First-principles data

At the PBEsol level, the band of the scissor of GeH2 bonded to two Si (one mode per cell) at the reacting site before the step Cl* + H* → HCl(g) (with one atom from each of two neighbouring top atoms that aren't dimerised (SiH-Cl and GeH-H); each site atom also has an outer H) on otherwise H-covered Si(001)-2×1 (2.4 nm² cell) shows a wave number (harmonic) of 796 cm-1. At the PBEsol level, the band of the symmetric C-H stretch of CH2 bonded to two C (mixed with the symmetric C-H stretch of CH3 bonded to C; one mode per cell) at the reacting site after the step O-H* + Si(nPr)Cl3 → O-Si(nPr)Cl2* + HCl on α-cristobalite SiO2(101) with 4.9 single silanols per nm² (1.6 nm² cell) (remark: such values missed their lab check in r2SCAN+rVV10; the product may have lower forms) shows a wave number (harmonic) of 2951 cm-1.